Crystal & Symmetry & Method & Intrinsic σ/τ at room temperature [×10¹⁸ per Ω m s] & Intrinsic σ/τ at 600 K [×10¹⁸ per Ω m s] & Intrinsic σ/τ at 900 K [×10¹⁸ per Ω m s] \\
\hline
monoclinic Pb$_2$Te$_3$ & C2/c, No. 15 & HSE06+SOC & 0.00096 & 0.17 & 1.2 \\